{"formula": "SrLaNiRuO₆", "sg": "Pc, monoclinic", "case": "(010) facet", "xc": "DFT-r2SCAN", "ionization energy [eV]": 5.19}
{"formula": "LiAlSe₂", "sg": "I4̄2d, tetragonal", "case": "(110) facet", "xc": "r2SCAN+rVV10", "ionization energy [eV]": 6.36}
{"formula": "Zn2SnS4", "sg": "I-42m", "case": "(101) surface", "xc": "DFT-r2SCAN", "ionization energy [eV]": 6.61}
{"formula": "Nb₂O₅", "sg": "C2/m, monoclinic", "case": "(001) facet", "expt.": "Nb2O5 (phase not stated): ionisation energy = 7.79 eV", "xc": "DFT-r2SCAN", "ionization energy [eV]": 8.52}
{"formula": "AsS", "sg": "Pbcn", "case": "(010) surface", "xc": "r2SCAN+D4", "ionization energy [eV]": 5.02}
{"formula": "SrTiN₂", "sg": "P4/nmm, tetragonal", "case": "(001) facet", "xc": "DFT-r2SCAN", "ionization energy [eV]": 2.64}
{"formula": "VSe5", "sg": "P-1", "case": "(010) surface", "xc": "r2SCAN+rVV10", "ionization energy [eV]": 4.88}
{"formula": "YInO₃", "sg": "P6₃cm, hexagonal", "case": "(112̄0) facet", "xc": "r2SCAN+rVV10", "ionization energy [eV]": 5.99}
{"formula": "Sr₃ZnNb₂O₉", "sg": "P3̄m1, trigonal", "case": "(011̄2) facet", "xc": "DFT-r2SCAN", "ionization energy [eV]": 5.81}
{"formula": "Si₃As₄", "sg": "P4̄3m, cubic", "case": "(100) facet", "xc": "DFT-r2SCAN", "ionization energy [eV]": 5.14}
{"formula": "BaMn(PO₄)F₂", "sg": "P2₁/c, monoclinic", "case": "(001) facet", "xc": "r2SCAN+U", "ionization energy [eV]": 6.76}
{"formula": "In₂SnTe", "sg": "I4̄2d, tetragonal", "case": "(110) facet", "xc": "r2SCAN+rVV10", "ionization energy [eV]": 4.67}
{"formula": "AlSiPo", "sg": "R3̄m, rhombohedral", "case": "(0001) facet", "xc": "DFT-r2SCAN", "ionization energy [eV]": 4.72}
{"formula": "chalcopyrite AgInS₂", "case": "(110) facet", "xc": "r2SCAN+rVV10", "ionization energy [eV]": 6.10}
{"formula": "NiTiTeO6", "sg": "P42nm", "case": "(110) surface", "xc": "r2SCAN+U", "ionization energy [eV]": 7.52}
{"formula": "Ca₃CoMnO₆", "sg": "C2/c, monoclinic", "case": "(010) facet", "xc": "r2SCAN+U+rVV10", "ionization energy [eV]": 3.53}
{"formula": "BaMg₂F₆", "sg": "P4/mmm, tetragonal", "case": "(101) facet", "xc": "DFT-r2SCAN", "ionization energy [eV]": 8.62}
{"formula": "MoTeSe", "sg": "P-3m1", "case": "(0001) surface", "xc": "r2SCAN+rVV10", "ionization energy [eV]": 5.71}
{"formula": "β-Li₂TiO₃", "sg": "C2/c, monoclinic", "case": "(133̄) facet", "xc": "r2SCAN+rVV10", "ionization energy [eV]": 6.21}
{"formula": "TiOF", "sg": "P4₂/m, tetragonal", "case": "(100) facet", "xc": "DFT-r2SCAN", "ionization energy [eV]": 4.22}
{"formula": "NaCuHf₂Se₅", "sg": "Cmcm, orthorhombic", "case": "(010) facet", "xc": "DFT-r2SCAN", "ionization energy [eV]": 4.13}
{"formula": "BaLaCuS₃", "sg": "Cmcm, orthorhombic", "case": "(130) facet", "xc": "DFT-r2SCAN", "ionization energy [eV]": 3.99}
{"formula": "CsAlTe₃", "sg": "P2₁/c, monoclinic", "case": "(110) facet", "xc": "r2SCAN+rVV10", "ionization energy [eV]": 4.45}
{"formula": "Bi2Te2O5(TeO3)2", "sg": "P21/c", "case": "(001) surface", "xc": "DFT-r2SCAN", "ionization energy [eV]": 5.60}